formula & symmetry & method & remark & net moment [μB per atom] \\
\hline
Li$_5$TiN$_3$ & I$\bar{4}$m2 & r2SCAN meta-GGA & - & 0.0 \\
LiCaBi & Pnma & r2SCAN meta-GGA & - & 0.0 \\
SrSn$_4$Ta$_4$O$_{15}$ & P$\bar{3}$m1 & r2SCAN meta-GGA & - & 0.0 \\
Ho2O2Te & I4/mmm & r2SCAN meta-GGA & 4f moments left out & 0.0 \\
thallium antimony sulfide & P2$_1$ & r2SCAN meta-GGA & - & 0.0 \\
RhPb$_2$ & Fm$\bar{3}$m & r2SCAN meta-GGA & - & 0.0 \\
ScVO$_2$(SeO$_3$)$_2$ & P2$_1$/c & r²SCAN+rVV10 & - & 0.0 \\
Ba$_3$Sc$_2$O$_5$Cl$_2$ & I4/mmm & r2SCAN meta-GGA & - & 0.0 \\
AlSnO$_3$ & P$\bar{3}$1m & r²SCAN+rVV10 & - & 0.0 \\
YGaBr & P$\bar{3}$m1 & r²SCAN+rVV10 & - & 0.0 \\
TiOI2 & Imm2 & optB86b-vdW & - & 0.0 \\
Au$_2$Cd & Immm & r2SCAN meta-GGA & - & 0.0 \\
copper zinc titanium sulfide (Cu2ZnTiS4) & P-42m & r²SCAN+rVV10 & - & 0.0 \\
ZnAlSbSe & Pmm2 & HSE06 hybrid DFT & - & 0.0 \\
KSnCl3 & P21/m & r²SCAN+rVV10 & - & 0.0 \\
K$_3$SbSe$_3$S & R3c & r2SCAN meta-GGA & - & 0.0 \\